Calculated properties

* BaBiO₂(NO₃) (Cm, monoclinic): r2SCAN (remark: has imaginary modes) most negative phonon frequency -27 cm⁻¹, maximum phonon wavenumber 1478 cm⁻¹, ωLO,max at Γ 1478 cm⁻¹
* PbCuTe₂O₇ (Pbcm, orthorhombic): r2SCAN (remark: has imaginary modes) most negative phonon frequency -52 cm⁻¹, maximum phonon wavenumber 797 cm⁻¹, ωLO,max at Γ 797 cm⁻¹
* orthorhombic lanthanum dititanate (Cmc2₁, orthorhombic): r2SCAN (remark: has imaginary modes) most negative phonon frequency -91 cm⁻¹, maximum phonon wavenumber 838 cm⁻¹, ωLO,max at Γ 832 cm⁻¹
* La2Bi2Ti3O12 (Fmm2): r2SCAN (remark: has imaginary modes) most negative phonon frequency -194 cm⁻¹, maximum phonon wavenumber 877 cm⁻¹, ωLO,max at Γ 845 cm⁻¹
* Ti₃WN₄ (Pm-3m, cubic): r2SCAN (remark: has imaginary modes) most negative phonon frequency -97 cm⁻¹, maximum phonon wavenumber 656 cm⁻¹
* La₂CuTiO₆ (P2₁/c, monoclinic): r2SCAN (remark: has imaginary modes) most negative phonon frequency -147 cm⁻¹, maximum phonon wavenumber 692 cm⁻¹
* La₅AuSe₈ (I-4, tetragonal): r²SCAN+rVV10 (remark: has imaginary modes) most negative phonon frequency -81 cm⁻¹, maximum phonon wavenumber 208 cm⁻¹, ωLO,max at Γ 208 cm⁻¹
* FeGe2O4 (Imma): r²SCAN+U (remark: has imaginary modes) most negative phonon frequency -244 cm⁻¹, maximum phonon wavenumber 661 cm⁻¹, ωLO,max at Γ 661 cm⁻¹
* CrP₃O₉ (chromium(III) metaphosphate) (C2/c, monoclinic): r²SCAN+U (remark: has imaginary modes) most negative phonon frequency -82 cm⁻¹, maximum phonon wavenumber 1338 cm⁻¹
* CoRe₂O₈ (P-3m1, trigonal): r²SCAN+U+rVV10 (remark: has imaginary modes) most negative phonon frequency -35 cm⁻¹, maximum phonon wavenumber 1040 cm⁻¹
* CoVAsO6 (P-31c): r²SCAN+U (remark: has imaginary modes) most negative phonon frequency -82 cm⁻¹, maximum phonon wavenumber 739 cm⁻¹
* SrLaFeO₄ (I4mm, tetragonal): r²SCAN+U (remark: has imaginary modes) most negative phonon frequency -73 cm⁻¹, maximum phonon wavenumber 739 cm⁻¹, ωLO,max at Γ 692 cm⁻¹
* Li2AgSb (F-43m): r2SCAN (remark: has imaginary modes) most negative phonon frequency -19 cm⁻¹, maximum phonon wavenumber 360 cm⁻¹, ωLO,max at Γ 305 cm⁻¹
* ZnNbF₆ (C2/m, monoclinic): r2SCAN (remark: has imaginary modes) most negative phonon frequency -30 cm⁻¹, maximum phonon wavenumber 672 cm⁻¹, ωLO,max at Γ 671 cm⁻¹
* Cu₃V₂O₉(O₂) (C2/m, monoclinic): r2SCAN (remark: has imaginary modes) most negative phonon frequency -97 cm⁻¹
* AgMn(PO₄)₂ (C2/m, monoclinic): r²SCAN+U (remark: has imaginary modes) most negative phonon frequency -72 cm⁻¹